DFT results

[optB88-vdW+U] Li2TiF6 in P-31m: calculated largest energy gap near the Fermi level = 5.347 eV, calculated energy separation between the highest filled and lowest empty states = 5.347 eV
[DFT (LDA)] Y2MnAsO8 in I-4m2, (100) surface, 10.6 Å film: calculated energy gap = 0.56 eV
[EAM (force field)] ZrCo2Al in Fm-3m, (110) surface, 6.4 Å film: surface energy σ = 1.70 J/m^2
[DFT (r2SCAN)] low-temperature orthorhombic NaCN in Pmmn, (001) surface, 19.4 Å film: calculated Eg^dir = 4.895 eV
[hybrid DFT (HSE06)] CoAl3 in P-3m1, (11-20) slab, 8.4 Å thick film (remark: doubtful): vacuum work function = 3.93 eV
[MEAM (force field)] W7Ni6 in R-3m: B0 = 329 GPa
[DFT-PBEsol] Sr3Pd2As3 in Cmcm, (110) slab, 8.1 Å thick film: surface energy σ = 1.02 J/m^2
[DFT-PBEsol] In5Ga3P6Sb2 in Fmm2, neutral Cu interstitial, 32-atom cell: maximum change in position of a host atom = 0.111 angstrom
[DFT (r2SCAN)] Fe2CoNi3 in P-3m1, (11-20) slab, 7.4 Å thick film: DOS within ~0.2 eV of EF = 0.886 states/eV per atom, spin polarisation in the vicinity of the Fermi level = -67.44 %, maximum local spin moment = 3.250 Bohr magnetons
[GAM] Y2Co2Ga in Cmmm, (100) slab, 7.4 Å thick film (remark: doubtful): vacuum work function = 3.38 eV
[hybrid DFT (HSE06)] CdSnCl6 in R-3, (11-20) slab, 9.4 Å thick film: electron affinity χ = 6.00 eV
[DFT (LDA)] KIO3 in R3, chlorine on the oxygen site (Cl_O) (site 2 of 4), 1 in every 24 substituted: calculated energy separation between the highest filled and lowest empty states = 0.000 eV
[DFT (r2SCAN)] Ti8In in I4/mmm: calculated energy gap = 0.00 eV
[DFT-PBEsol] fluorite AmO2, neutral americium-site vacancy (V_Am), calculated in a cell of 24 atoms (remark: doubtful): DOS within ~0.4 eV of EF = 0.743 states/eV per atom, spin polarisation in the vicinity of the Fermi level = 100 %
[DFT (r2SCAN)] Nb6Si3S3Te2Se in P31m: DOS within ~0.4 eV of EF = 0.375 states/eV per atom
[TASK] Sr2HfPbO6 in P21/c, (010) slab, 11.8 Å thick film: valence band maximum below the vacuum level = 6.07 eV